DFT results

Zn2PBr, two-dimensional structure, uniaxial ε = -1.5% along the shortest lattice translation / PBEsol+D3 (remark: doubtful) / EA: 3.79 eV